Calculated properties

| crystal | space group | case | method | result |
|---|---|---|---|---|
| ordered Cs0.5Rb0.5VN2 | F-43m | +2% [110] uniaxial strain, lateral dimensions fixed | HSE06 | calculated band gap 1.24 eV |
| BeZn2STe2 | P63mc | biaxially strained by -3% in the (11-20) plane | PET-OMAD-S (machine-learned potential) | lowest optical phonon at the zone centre (negative if imaginary) 24.84 cm⁻¹ |